Task: estimate the PBE0-D3(BJ) on r²SCAN+rVV10 geometries result for one H2O molecule in hydrogenated amorphous silicon carbonitride (SiCN:H) with 21% H (modelled as Si46N32C26H28) (at one cell's lowest site, centred 2.14 Å from the nearest atom of the undisturbed glass, closest contact H to N 2.00 Å) (remark: not checked against measurements; the glass is a bond-switching model; for the intact gas, which may also react with the glass).
Answer: insertion energy (from the gas phase, negative when bound) -0.70 eV

Q: What does r²SCAN ΔSCF on HSE06 geometries give for an O atom (bonded to 2 Si at 1.64 to 1.66 Å and 1 In at 2.43 Å; 5.4 Å from the defect's centre; 3.0 Å into the amorphous SiO2 from the interface) at an O vacancy (charge 0; 1.3 Å into the amorphous InGaZnO4 from the interface) in a stack of a-SiO<sub>2</sub>/a-InGaZnO<sub>4</sub> stack (remark: atoms' shifts narrowly missed their lab check; one small model of the interface; includes a wider rearrangement of the stack)?
A: The XPS binding-energy shift of O 1s from the same atom's defect-free value is 0.90 eV.

Q: What does r²SCAN+rVV10 give for the reaction Ru(PhEt)(Et-chd) → Ru(PhEt)* + Et-chd* (Ru(PhEt)(Et-chd) = (1-ethyl-1,4-cyclohexadiene)(ethylbenzene)ruthenium) at a full inhibitor layer of acetic acid (bound by AcOH → C2H3O2* + ½ H2; 5.6 per nm²) on bare TiN(100) (1.78 nm² cell) (remark: not checked against measurements; a structure isn't fully relaxed; from a constrained structure, not a true saddle; its electronic state is in doubt)?
A: The surface reaction barrier starting from the adsorbed state is 4.94 eV.

Q: What does LAK on r²SCAN geometries give for an H atom (neighbours In at 1.84 Å (which has 4 O), In at 1.99 Å (4 O); nearest O at 2.79 and 2.84 Å) at an O vacancy holding one H (charge +1; as H on metal; the missing O was bonded to 3 In and 1 Zn; nearest metals In at 2.1 Å, In at 2.2 Å, Zn at 2.4 Å, In at 2.8 Å and In at 3.4 Å) in non-crystalline In–Ga–Zn oxide with [In]:[Ga]:[Zn] = 10:1:1 (remark: such values missed their lab check, which had only other elements; a learned potential made the glass)?
A: The electric quadrupole coupling constant C_Q of the ²H nucleus is 0.059 MHz and the quadrupole asymmetry parameter η is 0.19.

Task: estimate the RPBE on rescaled r²SCAN geometries result for a free-standing 1.05 nm thick (110) film of RhAl (space group Pm-3m) (5 atomic layers, with 8 O atoms/nm² adsorbed in an ordered layer on the top face, 300 K, current along [001]) (remark: not checked against measurements).
Answer: G<sub>ball</sub>/W (ΔE<sub>F</sub> = -0.2 eV) 8.67 G₀/nm, G<sub>ball</sub>/W (ΔE<sub>F</sub> = -0.1 eV) 9.03 G₀/nm, G<sub>ball</sub>/W (ΔE<sub>F</sub> = +0.1 eV) 8.24 G₀/nm and G<sub>ball</sub>/W (ΔE<sub>F</sub> = +0.2 eV) 8.35 G₀/nm

Task: estimate the r²SCAN+rVV10 result for wurtzite AlN alloyed with Li and Si at 4.17% and 8.33% of the cation sites, respectively (fully relaxed Al<sub>42</sub>Si<sub>4</sub>Li<sub>2</sub>N<sub>48</sub> supercell, one special quasi-random structure).
Answer: ECN(N) 3.9 and average bond length of N 1.874 Å

Q: What does HSE06 hybrid DFT give for an O vacancy near the interface of SiO<sub>2</sub> on the polar faces of 4H-SiC (3.4 Å deep in amorphous SiO<sub>2</sub> measured from interface 1, SiO<sub>2</sub> on the (0001) Si face of 4H-SiC, site bonded to 2 Si atoms) (remark: one site in one model; a metastable level; this method missed its lab check; includes rebonding)?
A: The configuration coordinate displacement ΔQ for the +2/+1 transition is 8.9 amu^½ Å.

Q: What does HSE06 hybrid DFT give for Ta diffusing interstitially in o-HfO<sub>2</sub> (space group #29) (path: the lowest for long-range travel along one line, charge +2) (remark: depends on the cell's size; not checked against measurements)?
A: The migration energy is 2.52 eV.

Task: estimate the PBE0-D3(BJ)//ωB97X-D3(BJ) result for the gas-phase dissociative electron attachment e⁻ + triaz → (CH3)2CHNN⁻ (as loosely held pieces) + NiPr (parent molecule: the neutral radical of the 1,3-diisopropyltriazenido ligand) (remark: not checked against measurements).
Answer: thermodynamic energy threshold E<sub>thr</sub> at 0 K 1.40 eV

Q: What does ωB97M-V//ωB97X-D3(BJ) give for the gas-phase ion-pair formation e⁻ + GeMeBr2 → GeBr2⁻ + CH3⁺ + e⁻ (remark: not checked against measurements)?
A: The thermodynamic energy threshold E<sub>thr</sub> at 0 K is 9.40 eV.

Task: estimate the r2SCAN meta-GGA result for an O atom (neighbours Zn at 1.87 Å (which has 4 O), Zn at 1.89 Å (4 O), Zn at 1.89 Å (5 O); 1.98 Å from the defect) at an O vacancy (charge +2; the missing O was bonded to 1 Ga and 3 Zn; nearest metals Zn at 1.8 Å, Zn at 2.3 Å, Zn at 2.3 Å, Ga at 2.3 Å and Ga at 3.2 Å) in amorphous In-Ga-Zn oxide (In:Ga:Zn = 1:1:4) (remark: such values missed their lab check; a learned potential made the glass; includes a lasting rearrangement of the glass).
Answer: ¹⁷O NMR quadrupolar coupling parameter C_Q 3.60 MHz and quadrupole asymmetry parameter η 0.27

Q: What does rev-vdW-DF2 give for atomic F adlayer on Si-terminated C54-TiSi<sub>2</sub>(111) (1.36 nm² of surface per periodic cell) (remark: not checked against measurements; the surface itself rearranges; at best metastable in rev-vdW-DF2; may be far too high, as forms that rebuild the surface were set aside)?
A: The average formation energy per adsorbate at a coverage of 19.8 nm⁻², relative to gas-phase F<sub>2</sub> is -3.68 eV.

Q: What does PBE0-D3(BJ)/SMD//B3LYP-D4 give for Si-Si bond cleavage in SiH<sub>2</sub>(OH)-SiF<sub>3</sub> (a cluster model of silicon) by HF in aqueous solution (3 additional explicit H₂O, etchant at 1 mol L⁻¹, associative reaction path) (remark: this method missed its lab check)?
A: The Gibbs energy change ΔG for forming the prereaction complex from the separated reactants at 25 °C is 16.1 kJ mol⁻¹, the Gibbs free energy of the first transition state (Si-F bond formation and 2 H transfers) relative to the separated reactants at 25 °C is 33.8 kJ mol⁻¹, the ΔG of the first intermediate (adduct) vs. separated reactants at 25 °C is 18.4 kJ mol⁻¹, the free energy of the second transition state (Si–Si bond breaking) with respect to the isolated reactants at 25 °C is 42.8 kJ mol⁻¹, the second-intermediate free energy referenced to the free reactants (bond broken, entering group bonded to the centre, 25 °C) is 36.0 kJ mol⁻¹ and the free energy of the third transition state (Si–O bond forming, hydrogen transfer) with respect to the isolated reactants at 25 °C is 20.6 kJ mol⁻¹.

Q: What does r²SCAN + Boltzmann transport with a constant mean free path give for ScPtGa (space group Pnma) (r2SCAN structure, axes b < a < c) (remark: this method missed its lab check; the bands' parts of the mean Hall coefficient nearly cancel, so unequal scattering could change even its sign; so anisotropic that a polycrystal's value can lie far from the mean)?
A: The single-band carrier concentration at 295 K from the absolute value of the mean R<sub>H</sub> is 7.96 ×10²² cm⁻³ and the ratio of Hall mobility to mean free path (in nm) at 295 K is 0.579 cm2/V·s.

Q: What does harmonic transition-state theory on r²SCAN+rVV10//rev-vdW-DF2 give for the reaction CH3NH2* → CH2NH2* + H* on Si-terminated ZrSi2(021) (axes c < a < b) (remark: the same calculation in rev-vdW-DF2 missed its lab check on barriers)?
A: The log10 k<sub>fwd</sub> (s⁻¹) at 200 °C is 1.4, the log10 k<sub>fwd</sub> (s⁻¹) at 300 °C is 3.2, the log10 k<sub>fwd</sub> (s⁻¹) at 400 °C is 4.6, the log₁₀(k_−1/s⁻¹), reverse step, per site with θ = 1 for each reacting adsorbate, T = 300 °C is -4.1 and the base-10 logarithm of the reactive sticking coefficient at 300 °C is -4.3.

Q: What does DFT (PBEsol) give for wurtzite AlN with Ca on 8.33% of the cation sites and Si on 8.33% of the cation sites ((0001) film at +2% biaxial strain, one quasi-random Al40Ca4Si4N48 cell, single domain) (remark: not checked against measurements)?
A: The e33 is 2.01 C/m², the e31 is -0.48 C/m², the e15 is -0.25 C/m² and the thin-film piezoelectric stress constant e31,f (clamped) is -1.31 C/m².

Q: What does ωB97X-D3(BJ) give for gaseous AlCl3(PH3) (name: trichloro(phosphine)aluminium)?
A: The zero-point energy correction is 0.887 eV, the lowest harmonic vibrational frequency is 65 cm⁻¹ and the highest harmonic vibrational frequency is 2549 cm⁻¹.

Q: What does PW6B95-D3(BJ)//ωB97X-D3(BJ) give for the gas-phase TaI<sub>5</sub>···BH<sub>3</sub> adduct formed prior to ligand exchange to TaHI<sub>4</sub> and BH<sub>2</sub>I (multiplicity: singlet) (remark: not checked against measurements)?
A: The 298 K enthalpy referenced to the isolated reactants is -35.3 kJ mol⁻¹.

Q: What does HSE06 hybrid DFT give for a dangling bond on twofold Si-coordinated N with H added near the Si<sub>3</sub>N<sub>4</sub>/Si(001) interface (at a depth of 1.4 Å in amorphous Si<sub>3</sub>N<sub>4</sub> from interface 2) (remark: one site in one model)?
A: The total spin magnetisation in charge state 0 is 0.00 μ_B.

Task: estimate the detailed balance with unit sticking on rev-vdW-DF2 result for adsorbed SiClI<sub>3</sub> on the silicon-terminated (210) surface of TiSi (indexed with b < c < a) (remark: this method missed its lab check on binding energies; an adsorbate has partly split; some starts fell apart, so it may be short-lived).
Answer: log10 k<sub>des</sub>(200 °C) in s⁻¹ -7.5, log10 k<sub>des</sub>(300 °C) in s⁻¹ -3.4 and log10 k<sub>des</sub>(400 °C) in s⁻¹ -0.5

Q: What does r2SCAN meta-GGA give for an oxygen divacancy (VO–VO) in monoclinic InGaZnO<sub>4</sub> (space group #10) (Ga and Zn ordered in rows, charge 0, on the O site with 2 Ga at 1.88 to 2.15 Å and 2 Zn at 1.97 Å, atom: Ga with 3 O at 1.90 to 1.95 Å, 1.6 Å from the defect) (remark: the vacancy's electrons may be shared out unevenly)?
A: The ground-state q<sub>Bader</sub>(Ga) is 1.10 e and the change in Ga Bader charge relative to the perfect crystal is -0.83 e.

Task: estimate the harmonic transition-state theory on optB88-vdW//rev-vdW-DF2 result for the reaction Mo(NH2)(HI)I* → Mo(NH2)I* + HI* on Mo/N-terminated β-Mo2N(001) (remark: the same calculation in rev-vdW-DF2 missed its lab check on barriers; the program warned about an electronic state).
Answer: log₁₀(k_−1/s⁻¹), reverse step, per site with θ = 1 for each reacting adsorbate, T = 300 °C 8.6

Task: estimate the r2SCAN meta-GGA result for polar orthorhombic (Pca21) Hf<sub>0.5</sub>Zr<sub>0.5</sub>O<sub>2</sub> with La on 6.25% of the cation sites and compensating vacancies on 1.56% of the O sites ((111) film, -2% biaxial strain, Hf<sub>15</sub>Zr<sub>15</sub>La<sub>2</sub>O<sub>63</sub> SQS cell, single domain, axis 1 = long axis, axis 3 ∥ P (fluorite reference)) (remark: not checked against measurements).
Answer: elastic modulus C44 84 GPa, elastic modulus C55 77 GPa and elastic modulus C66 110 GPa

Q: What does r2SCAN meta-GGA give for a Zn atom (bonded to 4 O; 3.58 Å from the defect) at interstitial H (charge -1; as H on metal; nearest metals Zn at 1.6 Å, Ga at 2.4 Å, Zn at 2.8 Å, Zn at 2.9 Å and Zn at 3.0 Å) in non-crystalline In–Ga–Zn oxide with [In]:[Ga]:[Zn] = 1:3:6 (remark: not checked against measurements; a learned potential made the glass; usually not the lowest form at this charge; without the cell's charged background, about 0.2 eV higher per unit of positive charge; with the core hole its sign may differ)?
A: The Zn 1s binding energy shift without final-state effects, relative to the Zn average in the defect-free film is 0.14 eV and the initial-state Zn 1s core-level binding energy shift relative to the same atom in the defect-free structure is -0.22 eV.